DFT results

When ScNbGa2Sb2 (scandium niobium gallium antimonide) (Pm) is calculated with DFT-PBEsol, the a-axis lattice constant is 3.937 Å, the unit-cell edge length b is 3.924 Å, the lattice constant c is 7.780 Å, the density is 7.438 g/cc, the mean distance to the closest neighbouring atom is 2.801 Å and the average bond length from Ga to its 6 closest atoms is 2.804 Å. We ran PBE+D3(BJ) on a two-dimensional crystal of monoclinic indium(II) selenide (C2/m) (1 monolayer) and found that its formation enthalpy is -0.32 eV atom⁻¹. We ran DFT-PBE on the (110) surface of FePt2Ni (P4/mmm) (3.8 Å film) and found that its magnetic moment per atom is 1.24 μB/atom. When a two-dimensional crystal of ordered SnS1.75Se0.25 (Cm) (1 monolayer) is calculated with PBE+D3(BJ), the mean distance to the closest neighbouring atom is 2.591 Å, the thickness between the outermost atoms is 3.187 Å, the a-axis lattice constant is 3.685 Å and the unit-cell edge length b is 12.75 Å. When cobalt monoaluminide (P213) is calculated with DFT-PBE, the electronic density of states near the Fermi level (within about 0.4 eV) is 0.876 states/eV per atom. We ran DFT-PBEsol on ordered In0.5Al0.5P0.5Sb0.5 (R3m) and found that its calculated band-gap energy is 0.00 eV. We ran DFT-PBE on a (110) slab of intermetallic PtNiCu2 (Pmm2) (6.3 Å thick film) and found that its electronic density of states near the Fermi level (within about 0.2 eV) is 1.292 states/eV per atom. We ran vdW-DF-C09 on the (110) surface of Si2CGe (Pmn21) (12.7 Å film) and found that its ionization energy is 4.68 eV. When Ge7Si3 (Cm) is calculated with DFT-PBE, the calculated largest gap near EF is 0.342 eV and the calculated occupied-unoccupied gap is 0.342 eV. We ran DFT-PBEsol on a (110) slab of intermetallic V2ZnAl (P4/mmm) (3.7 Å thick film) (remark: doubtful) and found that its electronic density of states near the Fermi level (within about 0.2 eV) is 0.633 states/eV per atom. When Mg6As2BiSb (C2) is calculated with DFT-PBE, the a-axis lattice constant is 9.066 Å, the unit-cell edge length b is 13.13 Å and the lattice constant c is 6.423 Å. We ran DFT-PBEsol on intermetallic Ca2AgGa (Amm2) and found that its V/N is 25.7 Å3/atom. When Li2CuAgGa4S8 (Amm2) is calculated with PBE+D3(BJ) (remark: doubtful), the hole effective mass mh* harmonically averaged over directions is 0.813 m0. We ran DFT-PBE on a (111) slab of face-centered cubic iridium (11.2 Å thick film) and found that its mean distance to the closest neighbouring atom is 2.706 Å, its film thickness (nucleus to nucleus) is 8.836 Å and its minimum interatomic distance is 2.699 Å. We ran RPBE on a (001) slab of rock-salt lead(II) selenide (12.2 Å thick film) and found that its EA is 3.27 eV. In experiments on PbSe (Fm-3m), the electron affinity is 4.2 eV. When a (001) slab of face-centered cubic titanium (12.2 Å thick film) is calculated with MEAM (force field), the specific surface energy is 2.48 J/m2. Experiment gives Ti (phase not stated) a mean surface energy of 1.7 J/m² (high temperature, printed temperature unit doubtful).